compound; symmetry; method; result
La5Cu2Ag; I4/mcm; r2SCAN meta-GGA; "ρλ figure of merit along the worst transport axis 32.1 ×10⁻¹⁶ Ω m²; current spin polarisation P -10 %"
Sr2LaIn3; Cmmm; r2SCAN meta-GGA; ρλ figure of merit along the worst transport axis 32.1 ×10⁻¹⁶ Ω m²
WMnPt6; P4/mmm; r2SCAN meta-GGA; ρλ figure of merit along the worst transport axis 34.5 ×10⁻¹⁶ Ω m²
La2AgGa3; Fmmm; r2SCAN meta-GGA; ρλ figure of merit along the worst transport axis 32.8 ×10⁻¹⁶ Ω m²
Zr5Sn2C3; R-3m; r2SCAN meta-GGA; ρλ figure of merit along the worst transport axis 40.9 ×10⁻¹⁶ Ω m²
YbPuGe2O7; C2; r²SCAN+U; "ρλ figure of merit along the worst transport axis 744 ×10⁻¹⁶ Ω m²; current spin polarisation P 100 %"
Rh4Ir4Pt; I4/mmm; r2SCAN meta-GGA; ρλ figure of merit along the worst transport axis 5.11 ×10⁻¹⁶ Ω m²
Hf2ZrPd4P4; Pm; r2SCAN meta-GGA; ρλ figure of merit along the worst transport axis 204 ×10⁻¹⁶ Ω m²
FeNiIr2; I4/mmm; r2SCAN meta-GGA; ρλ figure of merit along the worst transport axis 16.0 ×10⁻¹⁶ Ω m²
ordered Zr0.5Ti0.5Pd2; Cmcm; r2SCAN meta-GGA; ρλ figure of merit along the worst transport axis 26.2 ×10⁻¹⁶ Ω m²
Y2Pd3AgSi4; P-4m2; r2SCAN meta-GGA; ρλ figure of merit along the worst transport axis 21.2 ×10⁻¹⁶ Ω m²
ZrTiFe; Imma; r2SCAN meta-GGA; "ρλ figure of merit along the worst transport axis 28.8 ×10⁻¹⁶ Ω m²; current spin polarisation P 20 %"
VAgGa; P2_1/m; r2SCAN meta-GGA; ρλ figure of merit along the worst transport axis 98.5 ×10⁻¹⁶ Ω m²
NbPt5Al4; Pmmm; r2SCAN meta-GGA; ρλ figure of merit along the worst transport axis 14.8 ×10⁻¹⁶ Ω m²
Hf3Ti2Al4; C2/m; r2SCAN meta-GGA; ρλ figure of merit along the worst transport axis 37.9 ×10⁻¹⁶ Ω m²
SrNb4O6; P4/mmm; r2SCAN meta-GGA; ρλ figure of merit along the worst transport axis 508 ×10⁻¹⁶ Ω m²
NbCo4Ga3; R-3m; r2SCAN meta-GGA; "ρλ figure of merit along the worst transport axis 33.3 ×10⁻¹⁶ Ω m²; current spin polarisation P 51 %"
Y5Pt2Sb; I4/mcm; r2SCAN meta-GGA; ρλ figure of merit along the worst transport axis 35.4 ×10⁻¹⁶ Ω m²
Y8GaSe4S3; R-3m; r2SCAN meta-GGA; ρλ figure of merit along the worst transport axis 46.2 ×10⁻¹⁶ Ω m²
Sr2Pd3Ga9; C2/c; r2SCAN meta-GGA; ρλ figure of merit along the worst transport axis 43.1 ×10⁻¹⁶ Ω m²
Pd4AlSb; Pnma; r2SCAN meta-GGA; ρλ figure of merit along the worst transport axis 30.2 ×10⁻¹⁶ Ω m²
AuSnS2; R-3m; r²SCAN+rVV10; ρλ figure of merit along the worst transport axis 32.6 ×10⁻¹⁶ Ω m²
CaYCu4Si4; P4/mmm; r2SCAN meta-GGA; ρλ figure of merit along the worst transport axis 17.1 ×10⁻¹⁶ Ω m²
La8Ir3PdTe4; R-3m; r²SCAN+rVV10; ρλ figure of merit along the worst transport axis 20.3 ×10⁻¹⁶ Ω m²